Simulation summary

| compound | space group | case | theory | remark | result | lab value |
|---|---|---|---|---|---|---|
| double perovskite Y2NiMnO6 | - | temperature: 300, mass of: Y, mass: 114.8 | Boltzmann equation in the hybrid HSE06, with Y's mass set to 114.8 | without scattering by spins | lattice thermal conductivity along the b axis at 300 K from the Boltzmann transport equation in HSE06 with the atomic mass of one element changed 6.57 W/m-K; κ_ph parallel to c at 300 K from the Peierls–Boltzmann equation at the HSE06 level, with one element assigned a different mass 7.17 W/m-K | - |
| Ni2IO6 | C2 | - | r²SCAN+U | - | average linear thermal expansivity at T = 300 K from a full QHA calculation with r2SCAN+U 9.2 10⁻⁶/K; percentage of the positive CTE contribution offset by negative-Grüneisen modes at 300 K (r2SCAN+U) 0.00 %; Young's modulus times the square of the r2SCAN+U mean linear thermal expansion coefficient at 300 K 14.1 J/(m³ K²) | - |
| rhombohedral CoRuF6 | R-3, rhombohedral | - | r²SCAN | - | total magnetic moment per atom 0.00 μB/atom | - |
| CaMgS2 | R-3m | - | HSE06 | - | calculated E_g (direct) 4.75 eV | - |
| trigonal Li2CeN2 | P-3m1, trigonal | - | r²SCAN | - | cell volume per atom 12.0 Å³ per atom | - |
| KNO3 phase II | - | - | r²SCAN | - | ρ 2.16 g/cm^3; decomposition energy ΔE_d (compound minus competing phases) -144 meV per atom; cohesive energy 3.89 eV per atom | density = 2.11 g/cm³ (saltpeter, 283.8 K), cohesive energy = 1804.1 kJ/mol (enthalpy of atomisation at 298.15 K) |
| tetragonal Li2YTa2O7 | I4/mmm, tetragonal | - | G₀W₀@r²SCAN | - | reduction in band dispersion at E_F by G₀W₀ corrections to r²SCAN -4 %; occupied band width W_occ (G0W0 starting from r²SCAN) 1.69 eV; G0W0 quasiparticle weight at the Fermi level (r2SCAN starting point) 0.603 | - |
| monoclinic La2GaN3 | C2/c, monoclinic | - | perturbation theory (r²SCAN) | - | high-frequency dielectric constant ε_∞ used in the AMSET calculation 7.7 | - |
| tetragonal Ca3YZn4 | P4/mmm, tetragonal | compare: mixture | LDA | - | V_0 (LDA) 21.92 Å³ per atom; LDA formation energy -0.275 eV per atom | - |
| monoclinic ZnSb2F8 | C2/m, monoclinic | - | optB86b-vdW | - | total magnetic moment per atom 0.00 μB/atom | - |
| wurtz-stannite AgCd2GaS4 | - | - | Boltzmann equation in r²SCAN | - | Wigner coherence term as a fraction of the total lattice thermal conductivity at 300 K (r2SCAN, Boltzmann transport) 5.36 %; κ_L,max/κ_L,min at 300 K (r2SCAN, BTE) 1.12; lattice thermal conductivity along the least conductive direction at 300 K (BTE, r2SCAN) 1.81 W/m-K; mean fractional phonon linewidth at T = 300 K from r²SCAN Boltzmann transport calculations 2.21 %; κ_l,avg (300 K, phonon BTE, r2SCAN) 1.93 W/m-K | - |
| trigonal Mg3MnTe4 | P-3m1, trigonal | - | r²SCAN | - | bulk elastic modulus 51 GPa | - |